Computed values

## rhombohedral GaZnIr2Sc4 in No. 166
DFT-r2SCAN results
shortest Sc–Ir distance: 2.81 angstrom
shortest Sc–Zn distance: 2.81 angstrom
shortest Sc–Ga distance: 2.83 angstrom